Simulation summary

| formula | system | method | remark | result |
|---|---|---|---|---|
| an extra Cs atom in hydrogenated amorphous silicon carbonitride (SiCN:H) with 39% H | charge +1, mean over cells' lowest sites | DFT (r2SCAN) | the glass is a bond-switching model | Cs Bader charge 0.88 e; net spin moment 0 μ_B |
| Cs adatom on free-standing graphene with a divacancy | as adsorbed | r2SCAN+rVV10 | - | Cs Bader charge 0.88 e; Hirshfeld magnetic moment of Cs 0.00 μ_B; net spin moment 0 μ_B; nearest-neighbour Cs–C distance 3.23 angstrom |